First-principles data

Calculations on Pb (Fm-3m) with DFT (r2SCAN) yield an absorption of a small sphere in water (400 to 700 nm) of 8.8 μm²/μm³ and an absorption of a small sphere in water (700 to 1350 nm) of 3.9 μm²/μm³. With DFT (r2SCAN), we obtain for Ba2Ca (R-3m, no. 166) an absorption of a small sphere in water (400 to 700 nm) of 53 μm²/μm³ and an absorption of a small sphere in water (700 to 1350 nm) of 7.5 μm²/μm³. With DFT (r2SCAN), we obtain for Sr2PdAu7 (P-4m2, no. 115) an absorption of a small sphere in water (400 to 700 nm) of 23 μm²/μm³ and an absorption of a small sphere in water (700 to 1350 nm) of 7.7 μm²/μm³. Calculations on SrAu4Zn (C2/m) with DFT (r2SCAN) yield an absorption of a small sphere in water (400 to 700 nm) of 29 μm²/μm³ and an absorption of a small sphere in water (700 to 1350 nm) of 3.8 μm²/μm³.